- amorphous-phase Nb2O5, reaction Nb-O + HCl → Nb-Cl + H-O of one molecule with one Nb-O bond, in the product state after cleavage of one typical Nb–O bond (length 1.94 Å, Nb–O–Nb angle 166°, Nb center bound to 7 O, departing O to 2 Nb): r2SCAN+rVV10 (remark: a learned potential made the glass; other bonds change too; the molecule falls apart with no barrier; the attacked bond doesn't fully break) d(Nb–O) between the attacked and leaving atoms 2.15 Å, d(Nb–Cl) between the attacked atom and the Cl from the molecule 2.63 Å, distance between the Cl of the molecule and the transferred H 3.22 Å, distance between the leaving O and the transferred H 1.00 Å
- HfO2 (space group #29), defect pair of Ta substituting for Hf and Sc substituting for Hf (TaHf–ScHf), charge +1, spin 1/2, about C1 symmetry, nucleus: Ta with 7 O at 1.89 to 2.21 Å, part of the defect, 3.48 Å from the atom with the most spin: hybrid DFT (HSE06) (remark: transition-metal guests' couplings missed their lab check; the PAW potential made test molecules' isotropic parts too large; the electron may be partly the host's own; the isotropic part lacks core polarization; in a test radical the isotropic part was over 25% off the all-electron value) isotropic part a_iso of the ¹⁸¹Ta hyperfine tensor -0.94 MHz
- t-phase HfO2 (P42/nmc) doped with 3.12% Al (cation-site basis) and 1.56% H (anion-site basis), fully relaxed, single Hf31AlO63H SQS: DFT (LDA) (remark: the same calculation in r2SCAN+rVV10 missed its lab check; the tetragonal cell is distorted, and is tetragonal only on average) total energy difference with respect to the polar Pca2_1 polymorph 53.2 meV per formula unit
- decomposition of surface-bound MoO2I2 to surface-bound MoOI2 and O on Mo(321) with 5.4 coadsorbed Al atoms per nm², surface cell area 1.11 nm²: harmonic transition-state theory on RPBE//rev-vdW-DF2 (remark: may be too fast, as any rise to the separated fragments isn't counted) base-10 logarithm of the reactive sticking coefficient at 300 °C 0.0
- amorphous GeO2, reaction Ge-O + CH3OH → Ge-OCH3 + H-O of one molecule with one Ge-O bond, at one 1.75 Å bond picked for a low transition state, with the attacked Ge bonded to 4 O, and the leaving O to 2 Ge at an angle of 113° to the bond: r2SCAN+rVV10 (remark: barely checked against measurements; a learned potential made the glass; probably about 0.2 eV too low, to judge by coupled cluster on molecules; the attacked bond doesn't fully break) reaction barrier measured from the free molecule and the empty glass -0.26 eV, activation barrier ΔE‡ referenced to the molecule's most stable precursor state at the bond 0.55 eV
- clean InN(000-1) 2x2, In adatom model, reaction C3H8(g) → CH(CH3)2* + H* (dissociative adsorption; CH(CH3)2 goes to the In adatom and H to the N rest atom) at an adatom and the nearest rest atom (bare In and bare N), 1.30 nm² surface cell: rev-vdW-DF2//r2SCAN+rVV10 (remark: not checked against measurements) adsorption energy prior to reaction, negative for binding -0.32 eV, reaction energy from separated reactants to product -2.04 eV
- SiO2/Si3N4 interface, O atom (bonded to 1 Si at 1.62 Å and 1 As at 1.90 Å with an angle of 119°; bonded to the added As; 0.8 Å into the amorphous Si3N4 from the interface) at a Si dangling bond (backed by two N and one O) with As in place of the Si (charge -2; at the interface) in a stack: r2SCAN ΔSCF on HSE06 geometries (remark: atoms' shifts narrowly missed their lab check; one small model of the interface; includes this model's interface dipole) O 1s chemical shift from the average binding energy in the bulk-like region of the amorphous SiO2 in the absence of the defect -3.20 eV
- α-quartz SiO2 (space group #154), defect pair of a K interstitial defect and Sn substituting for Si (K_{i}–Sn_{Si}), most favourable atomic arrangement for each defect charge: DD-r2SCAN (remark: depends on the cell's size; not checked against measurements) relaxation volume for q = +1, EF at the VBM 41.8 Å³, relaxation volume (charge state +1, electron reservoir at the CBM) 62.5 Å³, change in formation energy per unit tensile biaxial strain in the (001) plane for charge state +1 with the Fermi level at the valence band maximum -176 meV/%, strain derivative of the defect formation energy for uniaxial stress along [100] (tensile strain positive), charge state +1, EF at the VBM, minimum over defect orientations -107 meV/%, max ∂E_form/∂ε for [100] uniaxial stress, tension positive, maximum taken over orientations, charge state q = +1, εF = VBM -24 meV/%
- Ta(110) (clean surface), Mg atom (in C10H8Mg; bonded to 7 C, and to 3 Ta of the surface) of reacted MgCp2 (split into C10H8Mg (on Ta) and 2 × H (on Ta)), coverage = 0.81/nm2: r2SCAN ΔSCF on r2SCAN+rVV10 geometries (remark: its lab check passed, but had no case like this; its calibration, in a metal, may not carry over; other products may be lower) BE(Mg 2p3/2) relative to the Fermi edge with single-line experimental calibration 50.42 eV
- elementary step Al(CH3CH(CH2)CH3)Cl2* → AlCl2* + CH3CH(CH2)CH3* on Al-terminated D0_23 ZrAl3(110): harmonic transition-state theory on rev-vdW-DF2 (remark: this method missed its lab check on barriers) log10(k1/s⁻¹), forward step, T = 200 °C 7.8, log10(k1/s⁻¹), forward step, T = 300 °C 8.6, log10(k1/s⁻¹), forward step, T = 400 °C 9.1, base-10 logarithm of the per-site reverse rate constant in s⁻¹ at 300 °C and unit coverages 10.4, base-10 logarithm of the reactive sticking coefficient at 300 °C 0.0
- bond scission of adsorbed CCHCHCHCC that gives CCCHCHCC* and H* on iridium (100): harmonic transition-state theory on RPBE//rev-vdW-DF2 log10(k1/s⁻¹), forward step, T = 200 °C 8.2, log10(k1/s⁻¹), forward step, T = 300 °C 9.0, log10(k1/s⁻¹), forward step, T = 400 °C 9.7, base-10 logarithm of the per-site reverse rate constant in s⁻¹ at 300 °C and unit coverages 5.6
- gaseous SF2Br, name: bromodifluorosulfur: binary-encounter-Bethe (BEB) theory on G0W0 levels//ωB97X-D3(BJ) (remark: not checked against measurements) σ_ion (total, electron impact, 100 eV) 9.22 Å², σ_ion (total, electron impact, 200 eV) 7.71 Å², σ_ion (total, electron impact, 500 eV) 4.73 Å², σ_ion (total, electron impact, 1000 eV) 2.92 Å²
- BaTiO3 perovskite (1 Mg_Ti + 1 O vacancy per 8 f.u.), most favorable arrangement found, cell and ions relaxed, space group Cm (No. 8), referred to pseudo-cubic axes a ≤ b ≤ c: DFT-PBEsol (remark: not checked against measurements) cell length a 3.977 Å, b-axis lattice constant 3.977 Å, c lattice parameter 4.031 Å, V per formula unit 63.77 Å³, average cation–anion–cation bond angle between linked octahedra 172.6 °, largest absolute difference between a cell angle and 90° 0.1 °
- amorphous GaZnO_x (Ga/Zn = 2/1), Ga atom (neighbours O at 1.79, 1.83 and 1.89 Å; H at 1.66 Å; nearest metal Zn at 3.05 Å; 1.66 Å from the defect) at an O vacancy holding one H (charge 0; as H on metal; the missing O was bonded to 3 Ga; nearest metals Ga at 1.7 Å, Ga at 2.0 Å, Ga at 2.0 Å, Zn at 3.5 Å and Ga at 3.5 Å): LAK on r2SCAN geometries (remark: a learned potential made the glass; this form is never the stable one in HSE06) spin-up minus spin-down s-electron count in the atomic PAW sphere 0.029 electrons, p-projected spin density integrated over the atomic PAW sphere 0.050 electrons, l = 2 spin population in the atom's PAW augmentation sphere 0.010 electrons
- zinc-blende InP (space group #216), defect pair of Si substituting for In and N substituting for P (SiIn–NP), charge +1, C3v symmetry, local vibrational mode: the 2nd highest of 6, 2-fold degenerate: DFT (r2SCAN) harmonic vibrational frequency 408 cm-1, harmonic frequency calculated in the 64-atom host supercell with one k-point 407 cm-1, harmonic frequency with the defect's ²⁸Si replaced by ³⁰Si 402 cm-1, harmonic frequency ω with nitrogen-15 substituted for the defect's nitrogen-14 atom 403 cm-1
- AuAl2 (space group #225), K diffusion via vacancies, substituting for Al, as a complex with a vacant Al site: DFT (r2SCAN) QTAIM (Bader) net atomic charge of K at the saddle point 0.67 e, μ(K) at the transition state 0 μB, relaxation volume at the saddle point 13.4 Å³, closest K-Al contact in the saddle-point configuration 2.99 Å, closest K-Au contact in the saddle-point configuration 3.07 Å
- Si-I, defect pair of a H interstitial defect and a substitutional Pd dopant (H_{i}–Pd_{Si}), most favourable atomic arrangement for each defect charge: DFT (r2SCAN) P_min (q = +1, EF at VBM), lowest principal value of the elastic dipole tensor Pij (P > 0 for expansion) -4.7 eV, middle principal elastic dipole moment at charge +1, Fermi level at VBM (sign convention: positive expands the crystal) -4.6 eV, highest principal component of the elastic dipole tensor, P_max (charge state +1, Fermi level at the valence band maximum, positive for expansion of the host) 11.6 eV
- amorphous GaZnO_x (Ga/Zn = 1/1), O atom (bonded to 1 Ga and 2 Zn; 3.72 Å from the defect) at an O vacancy holding one H (charge -1; as H on metal; the missing O was bonded to 1 Ga and 3 Zn; nearest metals Zn at 1.7 Å, Ga at 1.7 Å, Zn at 1.8 Å, Zn at 2.1 Å and Zn at 3.7 Å): HSE06 on r2SCAN geometries (remark: such values missed their lab check; a learned potential made the glass; it may ionize in a larger cell; metals trap two of the electrons) ¹⁷O quadrupolar coupling constant C_Q 6.23 MHz
- cubic BAs (space group F-43m), C on As's site next to interstitial H, charge 0, C3v symmetry, local vibrational mode: the 3rd highest of 9, shared by the defect's H and C, 2-fold degenerate: DFT (r2SCAN) fraction of the mode's kinetic energy localized on the defect's H atom 0.28, fraction of the mode's kinetic energy localized on the defect's C atom 0.26, kinetic energy fraction of the mode localised on the largest contributor of the 3 B neighbours at 1.70 Å from the defect C 0.14, 2nd highest kinetic energy distribution (KED) fraction among the 3 boron atoms 1.70 Å from the defect's carbon 0.14, squared amplitude of the normalised mass-weighted eigenvector on a B atom 1.70 Å from the defect C, 3rd largest of 3 such values 0.14
- amorphous InGaZnO4 (cooled at 3 K/ps), O atom (of a hydroxyl; neighbours Ga at 1.88 Å (which has 4 O), In at 2.18 Å (6 O); H at 0.997 Å; 1.0 Å from the defect) at interstitial H (charge +1; as a hydroxyl; nearest metals Ga at 2.3 Å, In at 2.5 Å, In at 2.8 Å, In at 3.1 Å and Zn at 3.2 Å): LAK with a full core hole on r2SCAN geometries (remark: such values missed their lab check; a learned potential made the glass) O K-edge NEXAFS onset shift referenced to the same atom without the defect 1.71 eV, ΔE_centroid (O K-edge XAS, relative to the same atom without the defect) 1.25 eV
- oxidation of the Si-Si bond in the silicon cluster model SiH2(OH)-SiH3 by H2SO5 in aqueous solution, 3 additional explicit water molecules, 1 M preassociated etchant, stepwise oxidation: LC-ωPBE-D3(BJ)/SMD//B3LYP-D4 (remark: this method missed its lab check; the change with temperature is unreliable) log10 of the reaction rate per bond in 1/s from the Eyring equation at 80 °C with the preassociated etchant complex at 1 M -3.9, log10 of the reaction rate per bond in 1/s from the Eyring equation at 130 °C with the preassociated etchant complex at 1 M -2.8
- cyclo[C(CH3)(SiH3)CHCHCHCH]* dissociating to (MeCp)* + SiH3* on the silicon-terminated ZrSi2(021) surface (axes c < a < b): rev-vdW-DF2 (remark: not checked against measurements) reaction energy E_rxn, non-interacting separate adsorbates -1.03 eV
- Co(tmeda)Cl2 adsorbed on Si-terminated CoSi2(111), tmeda: tetramethylethylenediamine: r2SCAN+rVV10//rev-vdW-DF2 (remark: the same calculation in rev-vdW-DF2 missed its lab check; some starts fell apart, so it may be short-lived) adsorption energy E_ads (negative = bound) -2.30 eV, formation energy E_f with respect to solid cobalt and gaseous CH4, NH3, HCl and H2 2.71 eV
- F/Ni2Al3(10-11) adlayer system with atomic F on the Al termination, surface cell area 1.21 nm²: rev-vdW-DF2 (remark: not checked against measurements; the surface itself rearranges; may be far too high, as forms that rebuild the surface were set aside) mean reaction energy per adsorbate for forming the adlayer from F2(g), at 19.0 nm⁻² -4.39 eV, mean reaction energy per adsorbate for forming the adlayer from F2(g), at 19.9 nm⁻² -4.34 eV